Calculated properties

bare monoclinic WO₃(001) slab, recoil ejection of WO from the surface, kick along the outward normal to the group WO as a whole, which has 5 W-O bonds to the surface and whose W lies 1.65 Å below the highest atom, 1.08 nm² cell at 0 K | r²SCAN molecular dynamics (remark: not checked against measurements; may be off, as the trajectory didn't conserve energy well) | outward E_kin of WO₃ after escape (estimate for 13.67 eV recoil) 0.83 eV